When Cu2CdGeTe4 (No. 82) (-4.5% isotropic strain within the (001) plane) is calculated with vdW-DF2, the E(ε) − E(0) is 19.65 meV/atom and the ⟨σ∥⟩ (tension positive) is -2.246 GPa.
When barium copper oxide (BaCu2O2) (No. 141) (+2% isotropic strain within the (001) plane) is calculated with r2SCAN, the E(ε) − E(0) is 3.063 meV/atom and the ⟨σ∥⟩ (tension positive) is 1.641 GPa.
We ran EAM (force field) on intermetallic WAl5 (No. 155) (+2% isotropic strain within the (10-10) plane) and found that its E(ε) − E(0) is 5.124 meV/atom and its ⟨σ∥⟩ (tension positive) is 2.276 GPa.
When μ-Nb7Ni6 (uniaxially strained by +2% along [1-100], zero transverse strain) is calculated with PET-OMAD-S (machine-learned potential), the E(ε) − E(0) is 4.591 meV/atom and the axial stress under uniaxial loading (tensile positive) is 5.117 GPa.
We ran rVV10 on germanium disulphide (No. 137) (uniaxially strained by +3% along [001], zero transverse strain) and found that its E(ε) − E(0) is 1.565 meV/atom and its axial stress under uniaxial loading (tensile positive) is 0.815 GPa.
When intermetallic FePtNi14 (No. 38) (-0.75% isotropic strain within the (100) plane) is calculated with EAM (force field), the E(ε) − E(0) is 1.556 meV/atom and the ⟨σ∥⟩ (tension positive) is -3.061 GPa.
We ran HSE06 on rocksalt stannous selenide (No. 225) (+1.5% isotropic strain within the (111) plane) and found that its E(ε) − E(0) is 2.876 meV/atom and its ⟨σ∥⟩ (tension positive) is 1.131 GPa.
When Cd3SSe2 (P3m1) (+2.4% uniaxial strain along [0001]) is calculated with Stillinger-Weber (force field), the E(ε) − E(0) is 4.493 meV/atom and the axial stress under uniaxial loading (tensile positive) is 2.248 GPa.
We ran SevenNet-0 (machine-learned potential) on Sn2SiGe2 (No. 160) (-1.2% isotropic strain within the (0001) plane) and found that its E(ε) − E(0) is 1.337 meV/atom and its ⟨σ∥⟩ (tension positive) is -0.613 GPa.
We ran PET-MAD-S 1.6 (machine-learned potential) on In3Ga4BSb8 (P3m1) (+1.2% uniaxial strain along [11-20]) and found that its E(ε) − E(0) is 0.835 meV/atom and its axial stress under uniaxial loading (tensile positive) is 0.772 GPa.
We ran PET-OMat-S (machine-learned potential) on Cr2Hf2C3 (R3m) (+2% biaxial strain in the (10-10) plane) and found that its E(ε) − E(0) is 9.898 meV/atom and its ⟨σ∥⟩ (tension positive) is 6.346 GPa.
When InGa3Te2Se2 (Cm) (-3% uniaxial strain along [010]) is calculated with rev-vdW-DF2, the E(ε) − E(0) is 5.406 meV/atom and the axial stress under uniaxial loading (tensile positive) is -1.994 GPa.
When intermetallic Mn2Co2Al7 (No. 12) (-2% isotropic strain within the (001) plane) is calculated with PBEsol, the E(ε) − E(0) is 9.461 meV/atom and the ⟨σ∥⟩ (tension positive) is -5.890 GPa.
When platinum nickel germanide (Pt3Ni4Ge4) (No. 156) (+1.6% [0001] uniaxial strain) is calculated with MACE-MPA-0 (machine-learned potential), the E(ε) − E(0) is 0.852 meV/atom and the axial stress under uniaxial loading (tensile positive) is 1.172 GPa.
When wurtzite InP (P63mc) (-2.4% biaxial strain in the (10-10) plane) is calculated with GFN1-xTB (tight binding), the E(ε) − E(0) is 11.21 meV/atom and the ⟨σ∥⟩ (tension positive) is -2.815 GPa.
We ran PBEsol on YTa7O19 (P-6c2) (+1% biaxial strain in the (0001) plane) and found that its E(ε) − E(0) is 3.325 meV/atom and its ⟨σ∥⟩ (tension positive) is 4.239 GPa.